Computed values

A sheet of ThTe2I2 in C2/m (2 layers) was studied in rVV10, where its cleavage energy equals 0.31 J/m2.